Computed values

the reaction Mo(OH)Cl4* → MoCl4* + OH* on Mo(110) / harmonic transition-state theory on rev-vdW-DF2 (remark: this method missed its lab check on barriers) / log10 of the forward rate constant in s⁻¹ (200 °C) 10.2 / log10 of the forward rate constant in s⁻¹ (300 °C) 10.7 / log10 of the forward rate constant in s⁻¹ (400 °C) 11.1 / log10 of the backward rate constant in s⁻¹ (300 °C, per site at unit coverages) 1.4
Al(CH3)* → Al* + CH3* on Ru(10-15) / harmonic transition-state theory on optB88-vdW//rev-vdW-DF2 (remark: the same calculation in rev-vdW-DF2 missed its lab check on barriers) / log10 of the forward rate constant in s⁻¹ (200 °C) 9.8 / log10 of the forward rate constant in s⁻¹ (300 °C) 10.1 / log10 of the forward rate constant in s⁻¹ (400 °C) 10.4 / log10 of the backward rate constant in s⁻¹ (300 °C, per site at unit coverages) 8.5
the reaction NH* + O* → OH* + N* on Rh(211) / harmonic transition-state theory on optB88-vdW//rev-vdW-DF2 (remark: the same calculation in rev-vdW-DF2 missed its lab check on barriers) / log10 of the forward rate constant in s⁻¹ (200 °C, per site at unit coverages) 7.4 / log10 of the forward rate constant in s⁻¹ (300 °C, per site at unit coverages) 8.3 / log10 of the forward rate constant in s⁻¹ (400 °C, per site at unit coverages) 9.0 / log10 of the backward rate constant in s⁻¹ (300 °C, per site at unit coverages) 6.1
the reaction Ir(CH2CCH2)* → Ir* + CH2CCH2* on Ir(211) / harmonic transition-state theory on rev-vdW-DF2 (remark: this method missed its lab check on barriers) / log10 of the forward rate constant in s⁻¹ (200 °C) 3.6 / log10 of the forward rate constant in s⁻¹ (300 °C) 5.3 / log10 of the forward rate constant in s⁻¹ (400 °C) 6.4 / log10 of the backward rate constant in s⁻¹ (300 °C, per site at unit coverages) 6.8